{"formula": "chalcopyrite silver aluminium sulfide", "sg": "I-42d", "case": "substitutional cobalt impurity at the silver site, 1/8 substitution", "xc": "PBEsol", "a [Å]": 5.570, "unit-cell parameter c [Å]": 10.45, "average distance from the dopant site to its 4 nearest neighbors [Å]": 2.281, "relative variation of the volume per atom [%]": -2.068}
{"formula": "AgCuIn4", "sg": "Cmme", "case": "(110) face, 7.0 Å thick film", "xc": "PBEsol", "mean nearest-neighbour distance [Å]": 2.723, "height difference between the highest and lowest nuclei in the film [Å]": 6.054, "shortest interatomic distance [Å]": 2.460}